Task: estimate the DFT (r2SCAN) result for a (010)-oriented monoclinic As4MoV surface (space group Cm) (thickness t = 8.2 Å).
Answer: γ_surf 1.45 J m⁻²

Task: estimate the DFT (PBEsol) result for trigonal AlCuMg3PtY3 (space group P3).
Answer: mean density of states in a window of roughly ±0.4 eV centred on EF 0.705 states/eV per atom

Q: What does hybrid DFT (HSE06) give for monoclinic CaS2Y (space group C2/m)?
A: The mean density of states in a window of roughly ±0.4 eV centred on EF is 0.301 states/eV per atom, the modulus of rigidity (Hill average) is 52.63 GPa, the VRH Young's modulus is 129.0 GPa, the ν_VRH is 0.226, the polycrystalline longitudinal sound velocity is 6.345 km/s and the polycrystalline shear wave velocity is 3.777 km/s.

Task: estimate the hybrid DFT (HSE06) result for a neutral Ti interstitial in tetragonal ordered Zr0.25Ti0.75O2 (space group P-4m2) (supercell size: 48 atoms) (remark: doubtful: the run may have ended in a false, metastable or unconverged electronic or spin state).
Answer: calculated width of the largest electronic gap close to EF 2.450 eV, calculated energy gap between occupied and unoccupied states 0.000 eV, net magnetic moment of the simulation cell (spin only) 0.500 μB and highest spin magnetic moment among all atomic sites 0.554 μB

Task: estimate the r2SCAN+D3(BJ) result for rhombohedral PtS6SnTi (space group R3).
Answer: calculated energy band gap 0.81 eV

Q: What does r2SCAN+rVV10 give for an atomically thin sheet of monoclinic Br2CdI2Pb (space group C2/m) (layer count 1) (remark: doubtful: it includes the strain energy of another functional's geometry)?
A: The ΔHf is -1.04 eV/atom.

Q: What does hybrid DFT (HSE06) give for monoclinic N4RuTiZr2 (space group P21/m)?
A: The mean density of states in a window of roughly ±0.4 eV centred on EF is 0.178 states/eV per atom.

Q: What does DFT (r2SCAN) give for hexagonal Au2GaMg (space group P63/mmc)?
A: The ΔHf is -0.44 eV/atom.

Task: estimate the DFT (PBEsol) result for a neutral vacancy on the Al sublattice in cubic AgAl6Cu (space group Fm-3m) (pure-element reservoirs, 32-atom supercell) (remark: doubtful).
Answer: E_form 0.42 eV

Task: estimate the DFT (PBEsol) result for a (001)-oriented orthorhombic Br3FeTl surface (space group Pnma) (thickness t = 22.6 Å).
Answer: calculated energy band gap 0.00 eV

Q: What does DFT (PBEsol) give for a Hg-on-Li substitution in tetragonal LiN2V (space group I-42d) (substituted fraction x = 1/8)?
A: The substitution energy is 3.11 eV.

Q: What does r2SCAN+rVV10 give for a (100)-oriented tetragonal Mg2Sn2Sr surface (space group P4/nmm) (thickness t = 9.5 Å)?
A: The γ_surf is 0.74 J m⁻².

Task: estimate the DFT (r2SCAN) result for the (010) surface of ScGaN2 (space group C2/m) (6.2 Å film) (remark: doubtful: the cells may differ in a second way, such as a distortion that only some of them made, so their differences needn't come from the stated change).
Answer: γ_surf 2.21 J m⁻²

Q: What does vdW-DF2 give for a (11-20)-oriented hexagonal Ga5Sr surface (space group P6/mmm) (thickness t = 4.6 Å)?
A: The calculated energy band gap is 0.00 eV.

Q: What does SG4 give for TaNbW2Co6Ni6 (space group Imm2) (remark: doubtful: it includes the strain energy of another functional's geometry)?
A: The ΔE_mix vs. Amm2 TaWCo3Ni3 and Amm2 NbWCo3Ni3 is -0.028 meV atom⁻¹.

Q: What does DFT-LDA give for MgV4AlC2 (space group P-6m2) (remark: doubtful: it includes the strain energy of another functional's geometry)?
A: The ΔHf is -0.42 eV/atom.

Q: What does hybrid DFT (HSE06) give for a (001)-oriented orthorhombic CaCuP2 surface (space group Cmcm) (thickness t = 12.8 Å) (remark: doubtful: it includes the strain energy of another functional's geometry)?
A: The γ_surf is 0.34 J m⁻².

Task: estimate the hybrid DFT (HSE06) result for the (100) surface of Ca2Zr3O8 (space group C2/m) (5.2 Å film).
Answer: ionisation energy 5.20 eV

Task: estimate the hybrid DFT (HSE06) result for a neutral Ga vacancy (next to 3 As and 1 P) in In2GaPAs2 (space group P3m1) (48-atom cell) (remark: doubtful: the moment doesn't fit the electron count, so bands are partly filled on this k-mesh).
Answer: calculated width of the largest electronic gap close to EF 0.389 eV, calculated energy gap between occupied and unoccupied states 0.000 eV, net magnetic moment of the simulation cell (spin only) 2 μB and highest spin magnetic moment among all atomic sites 0.251 μB

Q: What does rev-vdW-DF2 give for orthorhombic Ni5Se2Sn (space group Fmmm)?
A: The volume is 15.4 Å^3/atom.

Q: What does DFT (PBEsol) give for a neutral H interstitial in Sc8As3Te4S (space group R-3m) (32-atom cell, from the pure elements)?
A: The E_form is 0.39 eV.

Task: estimate the DFT (r2SCAN) result for rhombohedral CN7Ti7V (space group R3m).
Answer: mean density of states in a window of roughly ±0.4 eV centred on EF 0.430 states/eV per atom

Task: estimate the r2SCAN+D3(BJ) result for trigonal ordered PtS1.5Se0.25Te0.25 (space group P3m1).
Answer: mean density of states in a window of roughly ±0.4 eV centred on EF 0.177 states/eV per atom

Q: What does SevenNet-l3i5+D3(BJ) (machine-learned potential) give for orthorhombic Ca2CdO3 (space group Immm)?
A: The K0 is 115 GPa.